First-principles data

Be–Mg pair (neutral atoms, isolated), most stable electronic state found | scalar-relativistic r2SCAN | energy of the HOMO with the atoms 0.6 Å apart -4.43 eV | energy of the HOMO with the atoms 0.7 Å apart -4.68 eV | energy of the HOMO with the atoms 0.8 Å apart -4.93 eV | energy of the HOMO with the atoms 0.9 Å apart -5.07 eV | energy of the HOMO with the atoms 1 Å apart -5.08 eV | energy of the HOMO with the atoms 1.1 Å apart -4.98 eV
an isolated pair of neutral Zn and Nb atoms, lowest electronic state found | scalar-relativistic r2SCAN | energy of the HOMO with the atoms 0.7 Å apart -3.31 eV | energy of the HOMO with the atoms 0.8 Å apart -3.26 eV | energy of the HOMO with the atoms 0.9 Å apart -3.29 eV | energy of the HOMO with the atoms 1 Å apart -3.47 eV | energy of the HOMO with the atoms 1.1 Å apart -3.52 eV | energy of the HOMO with the atoms 1.2 Å apart -3.55 eV
K–Ga pair (neutral atoms, isolated), most stable electronic state found | scalar-relativistic r2SCAN | energy of the HOMO with the atoms 0.2 Å apart -2.10 eV | energy of the HOMO with the atoms 0.25 Å apart -3.94 eV | energy of the HOMO with the atoms 0.3 Å apart -3.81 eV | energy of the HOMO with the atoms 0.35 Å apart -5.29 eV | energy of the HOMO with the atoms 0.4 Å apart -5.02 eV | energy of the HOMO with the atoms 0.45 Å apart -4.04 eV
H–P pair (neutral atoms, isolated), most stable electronic state found | scalar-relativistic r2SCAN | energy of the HOMO with the atoms 0.25 Å apart -6.80 eV | energy of the HOMO with the atoms 0.3 Å apart -6.84 eV | energy of the HOMO with the atoms 0.35 Å apart -6.96 eV | energy of the HOMO with the atoms 0.4 Å apart -7.15 eV | energy of the HOMO with the atoms 0.45 Å apart -7.35 eV | energy of the HOMO with the atoms 0.5 Å apart -7.18 eV
Kr–Pt pair (neutral atoms, isolated), most stable electronic state found | scalar-relativistic r2SCAN | energy of the HOMO with the atoms 0.8 Å apart -3.73 eV | energy of the HOMO with the atoms 0.9 Å apart -5.25 eV | energy of the HOMO with the atoms 1 Å apart -6.62 eV | energy of the HOMO with the atoms 1.1 Å apart -6.28 eV | energy of the HOMO with the atoms 1.2 Å apart -6.03 eV | energy of the HOMO with the atoms 1.3 Å apart -5.87 eV
isolated neutral He–He atom pair, most stable electronic state found | scalar-relativistic r2SCAN | energy of the HOMO with the atoms 0.05 Å apart -5.68 eV | energy of the HOMO with the atoms 0.07 Å apart -5.64 eV | energy of the HOMO with the atoms 0.1 Å apart -5.57 eV | energy of the HOMO with the atoms 0.125 Å apart -5.51 eV | energy of the HOMO with the atoms 0.15 Å apart -5.44 eV | energy of the HOMO with the atoms 0.2 Å apart -5.28 eV
Zn–Os pair (neutral atoms, isolated), most stable electronic state found | scalar-relativistic r2SCAN | energy of the HOMO with the atoms 0.35 Å apart -5.72 eV | energy of the HOMO with the atoms 0.4 Å apart -5.51 eV | energy of the HOMO with the atoms 0.45 Å apart -5.46 eV | energy of the HOMO with the atoms 0.5 Å apart -5.28 eV | energy of the HOMO with the atoms 0.6 Å apart -5.63 eV | energy of the HOMO with the atoms 0.7 Å apart -5.19 eV
Be–Ti pair (neutral atoms, isolated), most stable electronic state found | scalar-relativistic r2SCAN | energy of the HOMO with the atoms 0.3 Å apart -4.45 eV | energy of the HOMO with the atoms 0.35 Å apart -4.43 eV | energy of the HOMO with the atoms 0.4 Å apart -4.48 eV | energy of the HOMO with the atoms 0.45 Å apart -4.68 eV | energy of the HOMO with the atoms 0.5 Å apart -5.03 eV | energy of the HOMO with the atoms 0.6 Å apart -5.58 eV
Cl–Au pair (neutral atoms, isolated), most stable electronic state found | scalar-relativistic r2SCAN | energy of the HOMO with the atoms 0.7 Å apart -3.05 eV | energy of the HOMO with the atoms 0.8 Å apart -5.27 eV | energy of the HOMO with the atoms 0.9 Å apart -6.93 eV | energy of the HOMO with the atoms 1 Å apart -6.81 eV | energy of the HOMO with the atoms 1.1 Å apart -6.45 eV | energy of the HOMO with the atoms 1.2 Å apart -6.24 eV
Br–Rh pair (neutral atoms, isolated), most stable electronic state found | scalar-relativistic r2SCAN | energy of the HOMO with the atoms 1.5 Å apart -5.46 eV | energy of the HOMO with the atoms 1.6 Å apart -5.40 eV | energy of the HOMO with the atoms 1.8 Å apart -5.26 eV | energy of the HOMO with the atoms 2 Å apart -5.13 eV | energy of the HOMO with the atoms 2.2 Å apart -5.40 eV
Tc–Lu pair (neutral atoms, isolated), most stable electronic state found | scalar-relativistic r2SCAN | energy of the HOMO with the atoms 1.4 Å apart -3.64 eV | energy of the HOMO with the atoms 1.5 Å apart -3.26 eV | energy of the HOMO with the atoms 1.6 Å apart -2.96 eV | energy of the HOMO with the atoms 1.8 Å apart -3.79 eV | energy of the HOMO with the atoms 2 Å apart -3.58 eV
an isolated pair of neutral W and Tl atoms, lowest electronic state found | scalar-relativistic r2SCAN | energy of the HOMO with the atoms 1 Å apart -4.29 eV | energy of the HOMO with the atoms 1.1 Å apart -4.59 eV | energy of the HOMO with the atoms 1.2 Å apart -4.32 eV | energy of the HOMO with the atoms 1.3 Å apart -4.41 eV | energy of the HOMO with the atoms 1.4 Å apart -4.41 eV | energy of the HOMO with the atoms 1.5 Å apart -4.36 eV
an isolated pair of neutral Cd and Os atoms, lowest electronic state found | scalar-relativistic r2SCAN | energy of the HOMO with the atoms 0.4 Å apart -3.93 eV | energy of the HOMO with the atoms 0.45 Å apart -4.83 eV | energy of the HOMO with the atoms 0.5 Å apart -5.39 eV | energy of the HOMO with the atoms 0.6 Å apart -6.07 eV | energy of the HOMO with the atoms 0.7 Å apart -5.59 eV | energy of the HOMO with the atoms 0.8 Å apart -5.48 eV
Ca–Cr pair (neutral atoms, isolated), most stable electronic state found | scalar-relativistic r2SCAN | energy of the HOMO with the atoms 1.8 Å apart -2.93 eV | energy of the HOMO with the atoms 2 Å apart -2.64 eV | energy of the HOMO with the atoms 2.2 Å apart -3.26 eV | energy of the HOMO with the atoms 2.4 Å apart -3.28 eV | energy of the HOMO with the atoms 2.6 Å apart -3.33 eV
Fe–Re pair (neutral atoms, isolated), most stable electronic state found | scalar-relativistic r2SCAN | energy of the HOMO with the atoms 0.7 Å apart -4.86 eV | energy of the HOMO with the atoms 0.8 Å apart -4.54 eV | energy of the HOMO with the atoms 0.9 Å apart -4.46 eV | energy of the HOMO with the atoms 1 Å apart -3.66 eV | energy of the HOMO with the atoms 1.1 Å apart -3.70 eV | energy of the HOMO with the atoms 1.2 Å apart -3.76 eV
Mn–Br pair (neutral atoms, isolated), most stable electronic state found | scalar-relativistic r2SCAN | energy of the HOMO with the atoms 0.25 Å apart -4.09 eV | energy of the HOMO with the atoms 0.3 Å apart -4.60 eV | energy of the HOMO with the atoms 0.35 Å apart -2.60 eV | energy of the HOMO with the atoms 0.4 Å apart -2.84 eV | energy of the HOMO with the atoms 0.45 Å apart -3.04 eV | energy of the HOMO with the atoms 0.5 Å apart -3.03 eV
Ca–Ni pair (neutral atoms, isolated), most stable electronic state found | scalar-relativistic r2SCAN | energy of the HOMO with the atoms 1.1 Å apart -3.62 eV | energy of the HOMO with the atoms 1.2 Å apart -3.56 eV | energy of the HOMO with the atoms 1.3 Å apart -3.55 eV | energy of the HOMO with the atoms 1.4 Å apart -3.58 eV | energy of the HOMO with the atoms 1.5 Å apart -3.63 eV | energy of the HOMO with the atoms 1.6 Å apart -3.69 eV
Al–S pair (neutral atoms, isolated), most stable electronic state found | scalar-relativistic r2SCAN | energy of the HOMO with the atoms 1.5 Å apart -5.71 eV | energy of the HOMO with the atoms 1.6 Å apart -5.97 eV | energy of the HOMO with the atoms 1.8 Å apart -6.36 eV
an isolated pair of neutral C and F atoms, lowest electronic state found | scalar-relativistic r2SCAN | energy of the HOMO with the atoms 0.05 Å apart -6.83 eV | energy of the HOMO with the atoms 0.07 Å apart -6.04 eV | energy of the HOMO with the atoms 0.1 Å apart -5.60 eV | energy of the HOMO with the atoms 0.125 Å apart -5.43 eV | energy of the HOMO with the atoms 0.15 Å apart -5.46 eV | energy of the HOMO with the atoms 0.2 Å apart -5.25 eV
Cr–Cs pair (neutral atoms, isolated), most stable electronic state found | scalar-relativistic r2SCAN | energy of the HOMO with the atoms 2.2 Å apart -2.89 eV | energy of the HOMO with the atoms 2.4 Å apart -2.76 eV | energy of the HOMO with the atoms 2.6 Å apart -2.69 eV | energy of the HOMO with the atoms 2.8 Å apart -2.64 eV | energy of the HOMO with the atoms 3 Å apart -2.62 eV
Br–Te pair (neutral atoms, isolated), most stable electronic state found | scalar-relativistic r2SCAN | energy of the HOMO with the atoms 1.3 Å apart -3.53 eV | energy of the HOMO with the atoms 1.4 Å apart -3.65 eV | energy of the HOMO with the atoms 1.5 Å apart -3.79 eV | energy of the HOMO with the atoms 1.6 Å apart -3.95 eV | energy of the HOMO with the atoms 1.8 Å apart -4.33 eV | energy of the HOMO with the atoms 2 Å apart -4.72 eV
an isolated pair of neutral B and S atoms, lowest electronic state found | scalar-relativistic r2SCAN | energy of the HOMO with the atoms 0.7 Å apart -2.13 eV | energy of the HOMO with the atoms 0.8 Å apart -3.56 eV | energy of the HOMO with the atoms 0.9 Å apart -5.00 eV | energy of the HOMO with the atoms 1 Å apart -5.91 eV | energy of the HOMO with the atoms 1.1 Å apart -6.42 eV | energy of the HOMO with the atoms 1.2 Å apart -6.79 eV
O–Nb pair (neutral atoms, isolated), most stable electronic state found | scalar-relativistic r2SCAN | energy of the HOMO with the atoms 0.45 Å apart -3.85 eV | energy of the HOMO with the atoms 0.5 Å apart -3.67 eV | energy of the HOMO with the atoms 0.6 Å apart -3.57 eV | energy of the HOMO with the atoms 0.7 Å apart -2.26 eV | energy of the HOMO with the atoms 0.8 Å apart -2.87 eV | energy of the HOMO with the atoms 0.9 Å apart -3.06 eV
an isolated pair of neutral Zr and I atoms, lowest electronic state found | scalar-relativistic r2SCAN | energy of the HOMO with the atoms 0.8 Å apart -3.22 eV | energy of the HOMO with the atoms 0.9 Å apart -3.23 eV | energy of the HOMO with the atoms 1 Å apart -3.26 eV | energy of the HOMO with the atoms 1.1 Å apart -3.37 eV | energy of the HOMO with the atoms 1.2 Å apart -3.50 eV | energy of the HOMO with the atoms 1.3 Å apart -3.57 eV
Cl–Sn pair (neutral atoms, isolated), most stable electronic state found | scalar-relativistic r2SCAN | energy of the HOMO with the atoms 1.2 Å apart -2.91 eV | energy of the HOMO with the atoms 1.3 Å apart -2.94 eV | energy of the HOMO with the atoms 1.4 Å apart -2.99 eV | energy of the HOMO with the atoms 1.5 Å apart -3.06 eV | energy of the HOMO with the atoms 1.6 Å apart -3.16 eV | energy of the HOMO with the atoms 1.8 Å apart -3.43 eV
La–Lu pair (neutral atoms, isolated), most stable electronic state found | scalar-relativistic r2SCAN | energy of the HOMO with the atoms 2.6 Å apart -2.68 eV
Ne–Ge pair (neutral atoms, isolated), most stable electronic state found | scalar-relativistic r2SCAN | energy of the HOMO with the atoms 0.15 Å apart -3.12 eV | energy of the HOMO with the atoms 0.2 Å apart -3.52 eV | energy of the HOMO with the atoms 0.25 Å apart -2.67 eV | energy of the HOMO with the atoms 0.3 Å apart -3.08 eV | energy of the HOMO with the atoms 0.35 Å apart -3.49 eV | energy of the HOMO with the atoms 0.4 Å apart -4.29 eV
He–Ni pair (neutral atoms, isolated), most stable electronic state found | scalar-relativistic r2SCAN | energy of the HOMO with the atoms 0.25 Å apart -5.83 eV | energy of the HOMO with the atoms 0.3 Å apart -5.92 eV | energy of the HOMO with the atoms 0.35 Å apart -6.05 eV | energy of the HOMO with the atoms 0.4 Å apart -6.19 eV | energy of the HOMO with the atoms 0.45 Å apart -5.96 eV | energy of the HOMO with the atoms 0.5 Å apart -5.75 eV
Ti–Ge pair (neutral atoms, isolated), most stable electronic state found | scalar-relativistic r2SCAN | energy of the HOMO with the atoms 0.25 Å apart -5.67 eV | energy of the HOMO with the atoms 0.3 Å apart -4.61 eV | energy of the HOMO with the atoms 0.35 Å apart -4.19 eV | energy of the HOMO with the atoms 0.4 Å apart -4.69 eV | energy of the HOMO with the atoms 0.45 Å apart -4.89 eV | energy of the HOMO with the atoms 0.5 Å apart -4.00 eV
an isolated pair of neutral C and Si atoms, lowest electronic state found | scalar-relativistic r2SCAN | energy of the HOMO with the atoms 0.07 Å apart -2.13 eV | energy of the HOMO with the atoms 0.1 Å apart -2.39 eV | energy of the HOMO with the atoms 0.125 Å apart -2.45 eV | energy of the HOMO with the atoms 0.15 Å apart -1.99 eV | energy of the HOMO with the atoms 0.2 Å apart -9.91 eV | energy of the HOMO with the atoms 0.25 Å apart -9.54 eV
an isolated pair of neutral Co and Nb atoms, lowest electronic state found | scalar-relativistic r2SCAN | energy of the HOMO with the atoms 0.25 Å apart -4.63 eV | energy of the HOMO with the atoms 0.3 Å apart -6.11 eV | energy of the HOMO with the atoms 0.35 Å apart -7.10 eV | energy of the HOMO with the atoms 0.4 Å apart -6.02 eV | energy of the HOMO with the atoms 0.45 Å apart -4.50 eV | energy of the HOMO with the atoms 0.5 Å apart -3.22 eV
Zn–Kr pair (neutral atoms, isolated), most stable electronic state found | scalar-relativistic r2SCAN | energy of the HOMO with the atoms 2 Å apart -4.42 eV | energy of the HOMO with the atoms 2.2 Å apart -4.76 eV | energy of the HOMO with the atoms 2.4 Å apart -5.10 eV | energy of the HOMO with the atoms 2.6 Å apart -5.39 eV | energy of the HOMO with the atoms 2.8 Å apart -5.63 eV | energy of the HOMO with the atoms 3 Å apart -5.82 eV